{"formula": "hydroxylated low-cristobalite SiO2(101) with 4.9 non-geminal silanols per nm²", "case": "etch step (*NH)3SiF + H2O(g) → (*NH)2SiF(OH) + *NH2 (H2O breaking the Si-N back bond; NH in place of three of the site's O neighbours), lateral cell area of 1.63 nm²", "xc": "transition-state theory on ωB97M-V//r2SCAN+rVV10", "remark": "r2SCAN+rVV10 missed its lab check on barriers", "log10 of the rate per vacant site in s⁻¹ for barrier crossing from the gas phase, 1 Torr and 25 °C": -14.1, "log10 of the rate per vacant site in s⁻¹ for barrier crossing from the gas phase, 1 Torr and 250 °C": -7.4, "log10 of the rate per vacant site in s⁻¹ for barrier crossing from the gas phase, 1 Torr and 600 °C": -3.7, "log10 of the rate constant (s⁻¹) from the adsorbed state at 25 °C": -13.5, "log10 of the rate constant (s⁻¹) from the adsorbed state at 250 °C": -2.6, "log10 of the rate constant (s⁻¹) from the adsorbed state at 600 °C": 3.2}
{"formula": "clean Si(001)-(2×1) under +3.0% biaxial strain", "case": "reaction AsH3(g) → AsH2* + H* (dissociative adsorption) at the two atoms of one dimer (bare Si and bare Si), 2.51 nm² slab cell", "xc": "transition-state theory on r2SCAN+rVV10", "remark": "this method missed its lab check on barriers", "log₁₀ of the rate of crossing the barrier from the gas, per free site, in s⁻¹, at p = 1 Torr and T = 800 °C": 4.5, "log₁₀ of the rate of crossing the barrier from the gas, per free site, in s⁻¹, at p = 1 Torr and T = 1000 °C": 4.3, "log10 of the rate constant in s⁻¹ from the adsorbed state at 400 °C": 9.2, "log10 of the rate constant in s⁻¹ from the adsorbed state at 600 °C": 10.0, "log10 of the rate constant in s⁻¹ from the adsorbed state at 800 °C": 10.5, "log10 of the rate constant in s⁻¹ from the adsorbed state at 1000 °C": 10.9}
{"formula": "otherwise H-covered Ge(110)", "case": "reaction Ge2H6(g) → Ge2H5* + H* (dissociative adsorption) at two bonded surface atoms (bare Ge and bare Ge), 1.36 nm² cell", "xc": "transition-state theory on HSE06-D3(BJ)//r2SCAN+rVV10 with a ωB97M-V cluster correction", "remark": "r2SCAN+rVV10 missed its lab check on barriers", "log₁₀ of the rate of crossing the barrier from the gas, per free site, in s⁻¹, at p = 1 Torr and T = 300 °C": -1.9, "log₁₀ of the rate of crossing the barrier from the gas, per free site, in s⁻¹, at p = 1 Torr and T = 400 °C": -1.4, "log₁₀ of the rate of crossing the barrier from the gas, per free site, in s⁻¹, at p = 1 Torr and T = 500 °C": -1.0, "log10 of the rate constant in s⁻¹ from the adsorbed state at 300 °C": 4.8, "log10 of the rate constant in s⁻¹ from the adsorbed state at 400 °C": 5.9, "log10 of the rate constant in s⁻¹ from the adsorbed state at 500 °C": 6.7}
{"formula": "Si0.5Ge0.5(100)-(2×1), with one H on each dimer atom", "case": "etch step (*GeH)(*Si)2SiH + H2O(g) → (*Si)2SiH(OH) + *GeH2 (H2O breaking the Si-Ge dimer bond), at the Si that starts bonded to H at 1.49, Si at 2.35, Si at 2.36 and Ge at 2.46 Å, whose 2.46 Å bond breaks, 1.22 nm² cell", "xc": "transition-state theory on HSE06-D3(BJ)//r2SCAN+rVV10", "remark": "r2SCAN+rVV10 missed its lab check on barriers; one random arrangement of the alloy", "base-10 logarithm of the reaction rate in s⁻¹ per unoccupied site, starting from the gaseous reactant at 1 Torr and 25 °C": -14.7, "base-10 logarithm of the reaction rate in s⁻¹ per unoccupied site, starting from the gaseous reactant at 1 Torr and 250 °C": -7.2, "base-10 logarithm of the reaction rate in s⁻¹ per unoccupied site, starting from the gaseous reactant at 1 Torr and 600 °C": -3.1, "log10 of the rate constant in s⁻¹ for reaction from the adsorbed state at 25 °C": -8.4}